Simulation summary

Crystal	Symmetry	Functional	Shear modulus [GPa]	Young's modulus E [GPa]
InRuO4	P21/c	DFT-r2SCAN	82	217
MoCd8Zn7Si16P32	I-4	DFT-r2SCAN	49	124
Ta4NiGa	P4/mcc	DFT-r2SCAN	132	328
InSnBr3	R3c	r²SCAN+rVV10	3	9
Ti2Cr3Si	P63/mmc	DFT-r2SCAN	74	197
Nb2VB6	P6/mmm	DFT-r2SCAN	224	536
CsMg4P3	R-3m	r²SCAN+rVV10	29	72
La3Rh4P4	Immm	DFT-r2SCAN	67	173
Zr4PtCu	I422	DFT-r2SCAN	26	72
LaCuSb2	P4/nmm	r²SCAN+rVV10	31	82
MnFe5Co6	Immm	DFT-r2SCAN	124	308
Tl2TiO3	Pnma	r²SCAN+rVV10	16	42
Mg8Hg3RuS12	P1	DFT-r2SCAN	18	50
β-SrSi2	I41/amd	DFT-r2SCAN	42	101
Zr3Nb6C8	P-31m	DFT-r2SCAN	174	421
Pb15WS48	P1	r²SCAN+rVV10	9	23